Calculated properties

Ag$_3$SbTe$_3$ (R$\bar{3}$), temperature: 300, carriers: holes, doping: 19; r²SCAN; hole mobility μ$_h$ at 300 K along the second-highest-mobility axis (AMSET): 70 cm²/(V s); polar optical phonon (POP) fraction of intrinsic hole scattering at 300 K: 95 %; hole POP scattering rate at 300 K (undoped crystal): 55.3 per ps; AMSET-calculated mobility at 300 K for a hole concentration of 10¹⁹ cm⁻³: 129 cm²/(V s); hole conductivity σ$_p$ from AMSET (10¹⁹ holes/cm³, 300 K): 207 S/cm; deformation potential E$_{def}$ of the valence band: 2.8 eV
CuAsSe$_2$ (Pnma); HSE06+D3; calculated bandgap: 1.12 eV
Ni$_6$GeSi (P4/mmm); r²SCAN; shear modulus G: 105 GPa; Young's modulus: 273 GPa
Fe-Co compound FeCo$_2$ (P4/mmm); r²SCAN; resistivity–MFP product: 7.7 10⁻¹⁶ Ω m²; best-axis ρλ product: 7.4 10⁻¹⁶ Ω m²; ρλ figure of merit along the least favorable axis: 8.6 10⁻¹⁶ Ω m²; spin polarization of the current (negative for minority spin): 70 %
Hf2Zn (I4/mmm), (116) surface; r2SCAN+rVV10; vacuum work function: 3.65 eV
magnesium nickel arsenide MgNi$_4$As$_2$ (P4$_2$/mnm); r²SCAN; B$_0$: 150 GPa
AlSiO$_3$ (P$\bar{3}$1m); r²SCAN; calculated density: 3.03 g cm⁻³; decomposition energy (negative if stable): 246 meV per atom; cohesive energy per atom: 6.13 eV per atom
Pd2Au3In3 (Pbam), (010) surface; r2SCAN+rVV10; specific surface energy: 1.17 J m⁻²